Computed values

compound  space group  case  functional  remark  result  experimental value
orthorhombic Ba  #63  -  PBEsol  without LO-TO splitting  highest-frequency Γ mode without LO–TO splitting 80 1/cm  -
NiAl  Pmmn  -  r2SCAN  -  enthalpy of formation -0.62 eV per atom  NiAl (cubic, Pm-3m): formation enthalpy -118.4 kJ/mol (298 K)
tetragonal Cd4HgSe5  #82  -  r2SCAN  -  lowest zone-center optical phonon frequency (negative if imaginary) 33.74 1/cm; directionally averaged lattice thermal conductivity κ_L at 300 K 1.841 W/(m K); lattice thermal conductivity perpendicular to the c axis at 300 K 1.894 W/(m K); lattice thermal conductivity (κ_xx + κ_yy + κ_zz)/3 at 300 K with one isotope per element 1.853 W/(m K)  -
tetragonal Li7O2Cl3  #139  -  LDA  doubtful  harmonic mean of the directional hole effective masses 1.548 m0  -
tetragonal Zr2TiRh  #123  -  HSE06  -  lowest zone-center optical phonon frequency (negative if imaginary) 105.8 1/cm  -
Li4AuCl3  Pm-3m  -  EV93  doubtful  electron effective mass 0.51 m0  -
hexagonal BaMg7O8  #187  -  PET-OMat-S (machine-learned potential)  -  volume 11.6 Å³/atom  -
Na3LuO3  Pm-3m  -  HSE06  -  electron effective mass 0.41 m0  -
orthorhombic CdSn3TeSSe2  #38  -  r²SCAN+rVV10+SOC  doubtful: it includes the strain energy of another functional's geometry  enthalpy of formation -0.42 eV per atom  -
trigonal InMnVH6  #149  -  r2SCAN  doubtful: the cell isn't fully relaxed  bulk elastic modulus 30 GPa  -
cubic TaTiW2  #225  -  rMS-RPBEl  -  enthalpy of formation -0.01 eV per atom  -
cubic Cr7Ge  #200  biaxially strained by -0.5% in the (001) plane  PBEsol  -  lowest zone-center optical phonon frequency (negative if imaginary) 162.2 1/cm  -
Bi2LuO4F  C2/m  -  SevenNet-l3i5 (machine-learned potential)  -  lowest zone-center optical phonon frequency (negative if imaginary) 53.63 1/cm  -
rhombohedral BaLaScHfO6  #146  -  PBEsol  -  θ_D^el 361.5 K  -
ZrTe4  P4/mcc  -  BEEF-vdW  -  near-Fermi-level density of states (DOS, window half-width ≈ 0.2 eV) 0.272 states/eV per atom  -
tetragonal NbAu2Zn3  #123  -  HSE06  -  volume 16.0 Å³/atom  -
cubic LiHfPtGa  #216  -  PBEsol  -  enthalpy of formation -0.85 eV per atom  -
trigonal MgSn2Se3  #164  -  PET-OMAD-S (machine-learned potential)  -  volume 24.4 Å³/atom  -
tetragonal ZnInGaTe4  #82  -  HSE06  -  enthalpy of formation -0.50 eV per atom  -
half-Heusler TiPtGe  #216  uniaxial strain ∥ [111]: -1%  PET-MAD-S 1.6+D3(BJ) (machine-learned potential)  -  strain energy 1.096 meV/atom; uniaxial normal stress (compression negative) -2.041 GPa  -
rhombohedral KN3  #166  -  PBEsol  -  bulk elastic modulus 18 GPa  KN3 (I4/mcm): bulk modulus 18.6 GPa
A15 V3Sb  -  -  AM05  -  lowest zone-center optical phonon frequency (negative if imaginary) 109.8 1/cm  -
orthorhombic Mg2Ni4AsP3  #38  sheared by +5.4% between the [100] and [001] axes  PBEsol  -  near-Fermi-level density of states (DOS, window half-width ≈ 0.2 eV) 0.426 states/eV per atom; strain energy 3.854 meV/atom; tangential stress 1.708 GPa  -
SrPt2Hg3  P6/mmm  +2.25% shear strain between [0001] and [11-20]  HSE06  -  calculated band-gap energy 0.00 eV  -